Computed values

r2SCAN (VASP) run on SiC in P63mc, O substituting for C at the (0001) single Shockley-type stacking fault, (3,1) in Zhdanov notation,, polytype: 4H, Zhdanov order: towards the Si face, charge: 0, reference: same defect at the cubic site in bulk (remark: not checked against measurements; a lower structure may be missing) finished: site energy (0.9 Å from the fault's middle towards the cation face, in cubic stacking) = -0.019 eV, site energy (1.6 Å from the fault's middle towards the anion face, in cubic stacking) = -0.136 eV, site energy (3.5 Å from the fault's middle towards the cation face, in hexagonal stacking) = 0.113 eV, site energy (4.1 Å from the fault's middle towards the anion face, in hexagonal stacking) = 0.081 eV, site energy (14.2 Å from the fault's middle towards the anion face, in hexagonal stacking) = 0.145 eV
r2SCAN+rVV10 on rescaled PBEsol geometries run on Ir in Fm-3m, solute element Si at the (111)-oriented free surface, with respect to substitutional Si on a mid-terrace top-layer Ir site, unreconstructed stepped (332) surface with 12.5 Å wide terraces separated by close-packed, {111}-microfaceted B steps, one Si every 8.1 Å along the step direction (remark: not checked against measurements; the guest largely left this site as it relaxed) finished: site energy (in place of a top-layer Ir atom at the step's foot) = 0.01 eV
r2SCAN (VASP) run on BAs in F-43m, As substituting for B at the (111) coherent twin boundary, rotation twin, q = 0, ΔE = E(defect at twin) − E(defect in bulk) (remark: not checked against measurements) finished: site energy (1.1 Å from the fault's middle towards the anion face, in hexagonal stacking) = 0.052 eV, site energy (1.7 Å from the fault's middle towards the cation face, in cubic stacking) = -0.261 eV, site energy (3.8 Å from the fault's middle towards the anion face, in cubic stacking) = 0.099 eV, site energy (4.5 Å from the fault's middle towards the cation face, in cubic stacking) = 0.040 eV, site energy (6.6 Å from the fault's middle towards the anion face, in cubic stacking) = -0.002 eV
PBEsol on rescaled r2SCAN geometries (VASP) run on Au in Fm-3m, Sn substituting for Au at the (111) coherent twin boundary, vs. its position in the bulk host (remark: not checked against measurements) finished: site energy (0.0 Å from the fault's middle, in hexagonal stacking) = -0.063 eV, site energy (2.4 Å from the fault's middle, in cubic stacking) = -0.049 eV